PBEsol predicts that As1 Bi1 Fe2 O6 in R3 ((0001) plane strained biaxially by +2%) has a lattice parameter a of 5.514 angstrom, a c-axis length of 13.67 angstrom, a D_calc of 6.802 g/cm³, an avg. NN distance rNN of 1.919 angstrom, a minimum distance from Bi to its nearest neighbors of 2.281 angstrom and a maximum first-shell Bi–neighbour separation r_max of 2.601 angstrom.

PBEsol predicts that Ru2 Si3 W1 Zr3 in Amm2 ((100) plane strained biaxially by +0.5%) has an average volume per atom of 15.9 Å^3/atom.

MACE-MPA-0 (machine-learned potential) predicts that Cd2In3GaO8 in R-3m (+0.8% biaxial strain in the (0001) plane) has a strain energy of 1.325 meV per atom and a half-trace of the in-plane stress tensor (compression negative) of 1.903 GPa.

HSE06@PBE predicts that Ga1 In1 Te2 in P-6m2 has a computed smallest valence-to-conduction band gap at the same k-point of 0.750 eV.

GLLB-SC gives demicheleite-(Br) (bismuth thiobromide) in Pnma a hole effective mass (harmonic mean over directions) of 0.848 mₑ.

HSE06@PBE gives zincblende boron monophosphide in F-43m (uniaxial strain ∥ [111]: -1.5%) a computed Eg of 1.87 eV. In the lab, unstrained BP (zinc blende, F-43m) shows a band gap of 2.0 eV.

PBEsol predicts that a sheet of CoPd5Cl2 has a magnetization M of 0.54 μB/atom.

PBEsol predicts that fcc Ir in Fm-3m has a lattice parameter a of 3.830 angstrom, a D_calc of 22.72 g/cm³ and an avg. NN distance rNN of 2.708 angstrom. In the lab, it shows a = 3.84 Å (fcc, 298 K) and a density of 22.5 g/cm³ (cubic).

LDA gives half-Heusler zirconium nickel stannide ((001) plane strained biaxially by +2%) (remark: without LO-TO splitting) a highest optical phonon frequency at Γ of 224 cm-1.

PBE+D3(BJ) predicts that 2H-tungsten(IV) selenide in P63/mmc (uniaxial strain ∥ [0001]: -3%) has an average Poisson strain of 0.221 %.

PBE predicts that In1 Ir4 Li1 O8 in F-43m ((001) plane strained biaxially by +2%) has a N(E) within ~0.4 eV of EF of 0.352 states/eV per atom, a strain energy of 4.455 meV per atom and a half-trace of the in-plane stress tensor (compression negative) of 2.880 GPa.

MACE-MPA-0 (machine-learned potential) gives Ge1 Pt6 Si1 Ta1 in P-6 (remark: doubtful: it relaxed to a cell whose proportions differ from the given one's by over 8%) an average volume per atom of 15.9 Å^3/atom.